Calculated properties

compound	space group	functional	E_form [eV atom⁻¹]
PdScAs	Pnma	r2SCAN meta-GGA	-1.21
SrCoMnN2	Cc	r2SCAN meta-GGA	-0.56
CoBiYO6	P-1	r2SCAN+U+rVV10	-1.72
PdCoMgO3	C2/m	r2SCAN+U	-1.44
IrRu2O5	Pmn21	r2SCAN meta-GGA	-1.02
Pt2MnAsF3	P-1	r2SCAN+rVV10	-1.69
RuPSe	P21/c	r2SCAN+rVV10	-0.71
AlFeHfH	C2/m	r2SCAN meta-GGA	-0.39
RuB3	P21/m	r2SCAN meta-GGA	-0.18
Sc5C2	R-3m	r2SCAN meta-GGA	-0.49
V2OSe2	I4/mmm	r2SCAN meta-GGA	-1.49
NiZnLa2S6	P21	r2SCAN+rVV10	-1.52
ordered Cs0.25K0.5Li0.25Ge0.75Si0.25	Pnma	r2SCAN meta-GGA	-0.29
Mg2MnGa2V3O2(PO4)4(OH)F	Pm	r2SCAN+U	-2.43
ZrAlMnO5	Pbam	r2SCAN+U	-3.03
Ru2Ba3P4	C2/m	r2SCAN meta-GGA	-0.89